DFT results

Task: estimate the r2SCAN result for GaSb [F4̄3m] (tensile loading in the [111] direction, uniaxial stress state) (remark: past the first instability in r2SCAN).
Answer: shortest Ga-Sb distance (among the unstrained crystal's neighbours, at the highest stress) 2.68 Å and longest Ga-Sb distance (among the unstrained crystal's neighbours, at the highest stress) 3.06 Å